Within r2SCAN meta-GGA, an H atom (neighbours Ga at 1.54 Å (which has 4 O), In at 2.12 Å (4 O); nearest O at 2.13 and 2.60 Å) at an O vacancy with two H 3.5 and 4.1 Å away (charge 0; as two H on metals; the missing O was bonded to 1 In and 2 Ga; the metals nearest to the vacant site are Ga at 2.0 Å, In at 2.0 Å, Ga at 2.3 Å, In at 3.0 Å and In at 3.5 Å) in amorphous indium-gallium oxide (1:2 In:Ga) (remark: such values missed their lab check, which had only other elements; a learned potential made the glass) is found to have a ²H quadrupolar coupling constant (C_Q) of 0.084 MHz and an asymmetry parameter η of the electric field gradient tensor of 0.18.
The reaction O-H* + O-Ti(C5Me5)(OMe)2* → (O)2Ti(C5Me5)(OMe)* + MeOH (later ligand exchange; following O-H* + Ti(C5Me5)(OMe)3 → O-Ti(C5Me5)(OMe)2* + MeOH; the grafted Ti is bonded to one O of the surface) on a-SiO₂ slab with a surface OH concentration of 4.1 per nm² (1.45 nm² cell) was studied in HSE06-D3(BJ)//r2SCAN+rVV10 (remark: one patch of a glass that a learned potential made), where its theoretical thin-slab band gap including surface states before the reaction equals 4.38 eV, its slab HOMO energy vs. vacuum before reaction equals -6.08 eV, its E_LUMO − E_vac of the slab before reaction equals -1.70 eV and its theoretical transition-state bandgap of the thin slab with surface states included equals 3.98 eV.
RhCl* → Rh* + Cl* on Rh(100) was studied in optB88-vdW//rev-vdW-DF2 (remark: this method puts whole depositions too far uphill), where its reaction energy relative to isolated adsorbed species, without coadsorbate interactions equals -0.20 eV.
Within HSE06 hybrid DFT, a substitutional Ga impurity at the In site paired with a substitutional Zn impurity at the In site in bixbyite In₂O₃ (charge 0, spin 1/2, on the In site with 6 O at a mean 2.18 Å and the In site with 6 O at a mean 2.19 Å, about C1 symmetry, nucleus: Ga with 6 O at 1.97 to 2.12 Å, part of the defect, 2.12 Å from the atom with the most spin) (remark: a lower, rearranged state exists; the isotropic part lacks core polarization) is found to have a principal value of A(⁶⁹Ga) closest to zero of -41.8 MHz, an intermediate-magnitude principal value of the ⁶⁹Ga hyperfine tensor of -43.5 MHz and a ⁶⁹Ga A-tensor eigenvalue of largest magnitude of -44.3 MHz.
In on As's site near the interface of HfO2 on In-terminated InAs(001) (1.1 Å into the InAs from interface 2, the lower cation-terminated (001) face of InAs against HfO2, at a site bonded to 4 In) was studied in HSE06 hybrid DFT (remark: one site in one model; shallow levels aren't counted; includes a wider rearrangement of the stack), where its stable charge state across the InAs band gap equals 4 e.
Within binary-encounter-Bethe (BEB) theory on G0W0 levels//ωB97X-D3(BJ), gaseous CS2 (name: carbon disulfide) (remark: not checked against measurements) is found to have a total electron ionization cross section at 12 eV of 0.638 Å², a total electron ionization cross section at 15 eV of 1.82 Å², a total electron ionization cross section at 20 eV of 4.05 Å², a total electron ionization cross section at 30 eV of 6.85 Å², a total electron ionization cross section at 50 eV of 8.81 Å² and a total electron ionization cross section at 70 eV of 8.98 Å².
Within r2SCAN molecular dynamics, one impact of a neutral 50 eV Ar atom on bare Si0.5Ge0.5(100), with buckled dimers (p(2×2)) (incident along the normal, on a line that passes 0.68 Å from Ge 4.4 Å below the top and 1.25 Å from Si 5.8 Å below the top, slab at 0 K, depths below the host's highest atom, negative above it) (remark: one trajectory, not a mean) is found to have a kinetic energy of the impinging particle at a simulation time of 536.8 fs of 0.24 eV.
Within optB88-vdW//rev-vdW-DF2, the reaction N(CH3)2* → CH3NCH2* + H* on Si/Ti-terminated Ti5Si3(0001) (remark: not checked against measurements; the program warned about an electronic state) is found to have a reaction energy relative to isolated adsorbed species, without coadsorbate interactions of -1.24 eV.
An ordered monolayer of the amine C6H7N (R-NH2 → RNH2*, R = phenyl) on bare ZrN(100) surface (4.77 molecules per nm², 2 per cell) was studied in optB88-vdW on rev-vdW-DF2 geometries (remark: not checked against measurements), where its grafting energy per molecule from the vapour onto the ungrafted surface (favourable when negative) equals -1.25 eV.
Within harmonic transition-state theory on rev-vdW-DF2, the reaction SiH2I2* → SiH2I* + I* on Si-terminated Mo3Si(110) precovered with 14.8 F per nm² (1.35 nm² cell) (remark: this method missed its lab check on clean surfaces' barriers; the layer has a lower arrangement that the search missed; the surface itself rearranges; counts from the reactant's rearranged layer; the top may be too high, as its layer is in a higher form than the reactant's; may include a further rebuilding of the surface; only an estimate, as no saddle converged) is found to have a log10(sr) at 300 °C, with sr the reactive sticking coefficient without blocking by the layer of -22.1.
A Ga atom (neighbours O at 1.86, 1.87 and 1.90 Å; H at 1.55 Å; nearest metal Zn at 2.96 Å; 1.55 Å from the defect) at an O vacancy holding one H (charge +1; as H on metal; the missing O was bonded to 1 In and 3 Ga; nearest metals Ga at 1.9 Å, Ga at 2.1 Å, Ga at 2.5 Å, In at 2.5 Å and Ga at 3.2 Å) in amorphous In-Ga-Zn oxide (In:Ga:Zn = 1:4:1) was studied in r2SCAN ΔSCF (remark: not checked against measurements; a learned potential made the glass; without the cell's charged background, about 0.2 eV higher per unit of positive charge), where its Ga 2p chemical shift in binding energy, referenced to the average of all Ga sites in the defect-free film equals 0.35 eV.
A substitutional Co impurity at the B site in zinc-blende BN (charge -1, spin 3/2, about Td symmetry, nucleus: B with 4 N at 1.50 to 1.58 Å, 2.59 Å from the atom with the most spin, mean of 12 alike) was studied in HSE06 hybrid DFT (remark: in a test radical the isotropic part was over 25% off the all-electron value), where its smallest-magnitude ¹¹B A-tensor principal component equals -0.74 MHz, its intermediate-magnitude principal value of the ¹¹B hyperfine tensor equals -1.06 MHz, its boron-11 HFC principal value (largest in magnitude) equals 2.79 MHz and its core-polarization contribution to the ¹¹B isotropic hyperfine coupling constant equals 0.09 MHz.
Within r2SCAN+rVV10 on rescaled PBEsol geometries, atomic oxygen adsorbed on the (111) surface of Al in Fm3̄m (unreconstructed, with the B step (close-packed, with a triangular microfacet), on the vicinal (332) surface with terraces 13.1 Å wide, one O per 8.5 Å of step, with O at the step, in an fcc hollow, bonded to 2 Al of the step's edge and 1 Al of the terrace) (remark: not checked against measurements) is found to have a ΔE vs. lowest-energy terrace site of 0.08 eV.
AsH₃ on fluorinated r-SnO₂(110) with terminal and bridging F densities of 4.7 and 4.7 nm⁻² (coverage 0.78 per nm², intact) was studied in r2SCAN+rVV10, where its nearest nonbonded approach of adsorbate As to surface F equals 3.07 Å and its largest Δd(As-H) on adsorption equals -0.014 Å.
Within HSE06-D3//r2SCAN+rVV10, MeOH adsorbed on bare anatase TiO2(001) (coverage 0.78 per nm², reacted: split into CH3O (on Ti) and H (on O), 1 O-H bond opened) (remark: the real surface's reconstruction is left out; the surface is metastable, as it has a lower form; other products may be lower) is found to have a reactive adsorption energy E_ads vs. gas-phase adsorbate (more negative = stronger binding) of -2.41 eV.
Within r2SCAN meta-GGA, dissolved Zn in IrSi in Pnma (rich limits set by the pure elements or spontaneous vacancies, ignoring other compounds) (remark: not checked against measurements) is found to have an activation energy for interstitial diffusion at equilibrium under Ir-rich conditions, referenced to the most stable site of 2.32 eV and an activation energy for interstitial diffusion at equilibrium under Si-rich conditions, referenced to the most stable site of 2.98 eV.